Formula & Space group & System & Theory & Average volume per atom [Å3/atom] \\
\hline
Pt₂ScZn & I4/mmm & -0.75% uniaxial deformation along [100] & DFT (r2SCAN) & 15.6 \\